Computed values

With r2SCAN, we obtain for interstitial C in NbN (P-6m2) (most stable site, C takes a site of N and pushes that atom out, C next to 1 N, host N displaced off the lattice sites) a C vibrational energy ħω (lowest of three modes, frozen host lattice) of 57 meV, a C LVM energy (middle of 3 modes, fixed host) of 82 meV and a highest vibrational mode energy ħω of C (host atoms fixed) of 150 meV.

Calculations on magnesium on the indium sublattice at the P-core 30° Shockley partial dislocation in InP (indium monophosphide) (F-43m) (Burgers vector 1/6⟨112⟩, line along ⟨110⟩, glide plane (111), core structure: glide set, with its core atoms paired along the line, one defect per 16.7 Å of line) with HSE06 on r2SCAN geometries (remark: not checked against measurements) yield a lowest-formation-energy charge state in the dislocation core, E_F at midgap of -1 e and a thermodynamically stable defect charge state in bulk, midgap Fermi level of -1 e.

With PBEsol, we obtain for diffusion of beryllium in bulk rhodium (remark: the same calculation in r2SCAN missed its lab check) a Be–V pair migration energy (Rh sites) of 1.32 eV and a migration barrier of the Be interstitial or interstitialcy of 2.37 eV.

With HSE06, we obtain for W on the Al site in ordered AlSb0.75As0.25 (P-43m) (ordered alloy) (remark: spin-orbit coupling matters here, and is left out; less sure for a partly filled d or f shell) a transition level ε(+/0) measured from the VBM of 0.64 eV and a donor ionization energy (+/0) of 0.79 eV.

With r2SCAN, we obtain for an O vacancy with added H near the interface of amorphous La2O3 on amorphous SiO2 (0.5 Å into the amorphous La2O3 from interface 1) (remark: one site in one model; a metastable level in HSE06; the glass itself may hold the carrier; includes a wider rearrangement of the stack; the same calculation in HSE06 missed its lab check) an E_t − E_v (+1/0), a-La2O3 of 3.52 eV.

With HSE06-D3(BJ)//r2SCAN+rVV10, we obtain for the reaction Hf* + 4 F* + Zn(C2H5)2(g) → Hf vacancy + HfF3(C2H5)(g) + ZnF(C2H5)(g) at a top Hf atom (originally bonded to 6 F; already out on the surface, 6.3 Å from its lattice site) on fluorinated monoclinic HfO2(-111), with 18.3 F per nm² (in a rebuilt form of the surface, 1.31 nm² cell) (remark: r2SCAN+rVV10 missed its lab check on which materials etch; the surface has many rebuilt forms, and lower ones may exist; the surface is metastable, as it has a lower form) a ΔE_overall per atom removed of 3.48 eV.

Calculations on the reaction GeCl2(g) + H* → GeHCl2* (insertion in a surface bond) at a surface Ge atom on hydrogen-covered germanium (111) surface (1.25 nm² supercell) with transition-state theory on HSE06-D3(BJ)//r2SCAN+rVV10 (remark: not checked against measurements) yield a log10 of the rate in s⁻¹ per unoccupied site for gas-phase reactant at 1 Torr crossing the barrier at 300 °C of -2.7, a log10 of the rate in s⁻¹ per unoccupied site for gas-phase reactant at 1 Torr crossing the barrier at 400 °C of -2.1, a log10 of the rate in s⁻¹ per unoccupied site for gas-phase reactant at 1 Torr crossing the barrier at 500 °C of -1.6, a log10 of the rate constant in s⁻¹ from the adsorbed state at 300 °C of 3.0, a log10 of the rate constant in s⁻¹ from the adsorbed state at 400 °C of 4.4 and a log10 of the rate constant in s⁻¹ from the adsorbed state at 500 °C of 5.4.

With r2SCAN+rVV10, we obtain for the etch step (*Si)SiF3 + F2(g) → *SiF + SiF4(g) (F2 breaking the last Si-Si back bond; once the site has reacted with 2 HF) on Si(110), with one H on each top Si atom (1.25 nm² cell) (remark: not checked against measurements; may include the relief of strain in an etched pit) a reaction energy ΔE_r (free reactants → free products) of -9.19 eV.

With r2SCAN, we obtain for an O atom (bonded to 2 Ga and 1 Zn; 3.10 Å from the defect) at an O vacancy (charge +2; the missing O was bonded to 2 Ga and 1 Zn; nearest metals Zn at 2.6 Å, Ga at 2.9 Å, Ga at 3.0 Å, Zn at 3.1 Å and Zn at 3.2 Å) in amorphous In-Ga-Zn-O (In:Ga:Zn = 1:1:2) (remark: not checked against measurements; a learned potential made the glass; includes a lasting rearrangement of the glass; without the cell's charged background, about 0.2 eV higher per unit of positive charge; with the core hole its sign may differ) a ΔE_B(O 1s, initial state) with respect to the pristine-film O average of 0.22 eV and an initial-state ΔBE(O 1s) vs. the same atom without the defect of 0.00 eV.

Calculations on an O atom (bonded to 3 Ga; 2.81 Å from the defect) at interstitial H (charge -1; as H on metal; nearest metals Ga at 1.5 Å, In at 2.3 Å, Ga at 2.3 Å, Ga at 3.5 Å and Ga at 3.5 Å) in a-In-Ga-O (cation ratio In:Ga = 1:5) with LAK on r2SCAN geometries (remark: such values missed their lab check; a learned potential made the glass; usually not the lowest form at this charge; includes a lasting rearrangement of the glass) yield a ¹⁷O C_Q of 5.43 MHz.

Calculations on the band of the C-H stretch of CH3 bonded to N (the 2nd highest in wavenumber of 3 such; 2 modes per cell) at the reacting site after the step SiMe3(NMe2) → SiMe3* + NMe2* on adsorbate-free MgO(100) (1.4 nm² surface cell) with HSE06-D3(BJ) (remark: such values missed their lab check in r2SCAN+rVV10; the product may have lower forms) yield an intensity-weighted band center in the harmonic approximation of 2902 cm-1.

Calculations on a C atom (bonded to 3 H and N; one of 6 alike) of intact adsorbed ZrCp(NMe2)3 on (-111)-oriented monoclinic ZrO2 after surface hydroxylation (4.5 × 10¹⁴ OH/cm² in bridging sites) (surface coverage 0.75 nm⁻²) with HSE06 ΔSCF on r2SCAN+rVV10 geometries (remark: not checked against measurements; partly dissociated, with a bond stretched by over 18%; a bond of the surface opens) yield a C 1s core-level shift relative to C bonded to 3 H and N in gas-phase ZrCp(NMe2)3 of -1.11 eV.

Calculations on a bilayer of GaSe-type GaInS2 (S-Ga-In-S from the bottom) on GaSe in AbbA BaaB stacking (sites labeled bottom to top, uppercase for anions and lowercase for cations, strained to the same lattice parameter) with LDA (remark: not checked against measurements) yield a VBM relative to the vacuum level above of -6.200 eV and a CB edge position vs. top vacuum level of -4.746 eV.

Calculations on a Mg–O defect pair (Mg_Ga–O_P) in GaP (gallium monophosphide) (charge -1, spin 1/2, about Cs symmetry, nucleus: Mg with 1 O at 2.00 Å and 3 P at 2.53 to 2.54 Å, part of the defect, 3.41 Å from the atom with the most spin) with PBEsol on HSE06 geometries (remark: the isotropic part lacks core polarization) yield a ²⁵Mg Fermi contact term a_iso of -2.92 MHz and a ²⁵Mg axial hyperfine parameter b (A∥ = a + 2b) of -0.42 MHz.

With rev-vdW-DF2, we obtain for the reaction SiHCl3* → SiCl3* + H* on Co/Si-terminated CoSi(100) precovered with 3.4 CH2CHCH2 per nm² (1.17 nm² cell) (remark: this method missed its lab check on clean surfaces' barriers; the layer rearranges into a higher form than its reference, and a lower one may exist) an energy barrier for the surface reaction from the adsorbed initial state of 0.11 eV and an E_TS relative to the gas-phase reactant of -0.77 eV.

Calculations on interstitial hydrogen in low-density amorphous InGaZnO4 (5.24 g/cm³) (simulation cell of 168 atoms, sample ID 1, Fermi level at the conduction band bottom, energies vs. ½H2) with DD-PBE0 (remark: a learned potential made the glass; not checked against measurements) yield a defect formation energy at the lowest-energy site, q = +1 of -0.26 eV.

Calculations on the reaction HfCp2Cl* → HfCpCl* + (Cp)* on Hf/N-terminated HfN(100) with harmonic transition-state theory on r2SCAN+rVV10//rev-vdW-DF2 (remark: the same calculation in rev-vdW-DF2 missed its lab check on barriers) yield a log10 of the rate constant of the forward reaction in s⁻¹ at 200 °C of 11.2, a log10 of the rate constant of the forward reaction in s⁻¹ at 300 °C of 11.5, a log10 of the rate constant of the forward reaction in s⁻¹ at 400 °C of 11.7 and a base-10 logarithm of the per-site reverse rate constant in s⁻¹ at 300 °C and unit coverages of 7.3.

Calculations on a surface In atom (bonded to 5 O, and to Cl of the adsorbate; 0.9 Å below the adsorbate-free surface's top heavy atom; one of 2 alike) beside reacted TiCl4 (split into Cl3Ti (on In and O) and Cl (on In)) on bare bixbyite In2O3(111) (coverage 0.56 per nm²) with r2SCAN ΔSCF on r2SCAN+rVV10 geometries (remark: its lab check passed, but had no case like this; other products may be lower) yield an indium 3d5/2 core-electron binding energy shift (ΔCEBE) from the same level in the substrate of 0.32 eV, an initial-state contribution to the substrate-referenced indium 3d5/2 binding-energy shift of 0.24 eV and an In 3d5/2 final-state shift vs. the substrate line of 0.08 eV.

Calculations on Au on Si's site in 3C-SiC (F-43m) (3C polytype, charge -2, spin 1/2, about Cs symmetry, nucleus: Si with 4 C at 1.84 to 1.91 Å, 1.84 Å from the atom with the most spin, mean of 2 alike) with HSE06 yield a site spin magnetisation (Voronoi-cell integration) of 0.012 electrons, an integrated s spin density inside the atomic PAW sphere of -0.002 electrons, a spin-up minus spin-down p occupation in the atom's PAW sphere of -0.004 electrons and a N_d↑ − N_d↓ in the atom's PAW sphere of 0.009 electrons.

With HSE06, we obtain for a Ga–Mg defect pair (Ga_Al–Mg_Al) in α-aluminium oxide (R-3c) (charge 0, spin 1/2, about C1 symmetry, nucleus: Al with 6 O at 1.83 to 2.00 Å, 1.95 Å from the atom with the most spin) (remark: the isotropic part lacks core polarization) a smallest-magnitude principal value of the ²⁷Al hyperfine tensor of -11.7 MHz, a principal ²⁷Al hyperfine coupling of second-largest magnitude of -14.2 MHz and a largest-magnitude principal value of the ²⁷Al hyperfine tensor of -14.5 MHz.

Calculations on one impact of a neutral 25 eV H atom on Ru(0001) without adsorbates (normal incidence, impact parameters 0.77 Å to top-layer Ru and 1.30 Å to Ru at depth 2.0 Å, slab at 0 K, depth measured from the topmost host atom, positive inward) with r2SCAN molecular dynamics (remark: one trajectory, not a mean; leaves out the loss to the electrons, which may be larger) yield a projectile depth after 13.5 fs of -2.25 angstrom.

With HSE06//r2SCAN+rVV10, we obtain for the reaction HCl(g) → HCl(surface, split or whole) on rearranged form of amorphous Ta2O5 with OH, after adsorbing 4.7 HCl per nm² (1.27 nm² cell) (remark: not checked against measurements; a rebuilt layer, which a real surface needn't reach; one patch of a glass that a learned potential made; the starting surface has a lower form) a mean differential reaction energy over the range from zero to this coverage of -0.74 eV and an interval-averaged reaction energy (coverage from 3.1/nm² to the current coverage) of -0.25 eV.

Calculations on a Ni atom (in C3NiO3; bonded to 3 C, and to O of the surface) of the adsorbed product of the step Ni(CO)4 → Ni(CO)3* + CO on OH-terminated m-HfO2(-111) (terminal OH: 2.3 nm⁻², bridging OH: 2.3 nm⁻²) (surface coverage 0.76 nm⁻²) with PBEsol ΔSCF on r2SCAN+rVV10 geometries (remark: its lab check passed, but had no case like this; its calibration, in a metal, may not carry over; the product may have lower forms; less sure for a transition metal in a compound) yield an E_B(Ni 2p3/2) (adsorbate-free surface E_vac = 0, calibrated to one experimental line) of 859.76 eV.

Calculations on the gas-phase ion-pair formation e⁻ + Pd(OH)(hfac) → Pd(hfac)⁺ + OH⁻ + e⁻ (hfac: hexafluoroacetylacetonato) with PBE0-D3(BJ)//ωB97X-D3(BJ) (remark: not checked against measurements) yield a thermochemical threshold at 0 K of 9.40 eV.